zircon-type lutetium orthovanadate (I41/amd), -1% [110] uniaxial strain
functional: HLE16
remark: doubtful
m_h* (harmonic average over directions): 5.292 m0

M-carbon (C)
functional: LDA
theoretical direct gap E_g,dir: 4.357 eV
observed: C (diamond, Fd-3m): smallest direct gap 7.3 eV

Ga6AlAs6Sb (R3m)
functional: GAM
remark: doubtful: it includes the strain energy of another functional's geometry
E_form: -0.2 eV/atom

PdAg8 (P-3m1)
functional: r²SCAN
DOS within ~0.2 eV of E_F: 0.282 states/eV per atom

LiSbSe2 (R-3m)
functional: LDA
bulk elastic modulus: 49 GPa

Cr2Mo2C3 (C2/m), -1.5% [010] uniaxial strain
functional: OFR2
DOS within ~0.2 eV of E_F: 0.673 states/eV per atom

AuMgAs (P63/mmc)
functional: PET-OMat-S (machine-learned potential)
E_form: -0.2 eV/atom

C4H8N10O8 (P-1)
functional: rVV10
remark: without LO-TO splitting
highest-frequency Γ mode without LO–TO splitting: 3344 cm-1

Al8N2AsP3Sb2 (C2), constrained to the Ga8N2AsP3Sb2 lattice
functional: r²SCAN
optical transition energy (median): 4.643 eV

Ag2LaO4 (I41/a)
functional: PBEsol
mean atomic volume: 13 Å^3/atom

B2 FeCo (Pm-3m)
functional: r²SCAN
remark: without LO-TO splitting
highest-frequency Γ mode without LO–TO splitting: 276 cm-1

HgCa3O (Pm-3m)
functional: HSE06
mean atomic volume: 23 Å^3/atom

Cs2PdF3Br (Amm2)
functional: PBEsol
E_form: -1.9 eV/atom

ordered Cd0.6Hg0.4S0.6Te0.4 (I-4m2), -1.2% [001] uniaxial strain
functional: HSE06
theoretical direct gap E_g,dir: 0.750 eV
energy relative to the unstrained structure: 0.172 meV atom⁻¹
uniaxial tensile stress (negative in compression): -0.317 GPa

GaAl2Pd3Zr3 (Amm2), ordered, space group Amm2, 33% unlike pairs
functional: PBEsol
DOS within ~0.4 eV of E_F: 0.514 states/eV per atom

Cr2Co8In5Ga (I4/mmm)
functional: r²SCAN
mean atomic volume: 14 Å^3/atom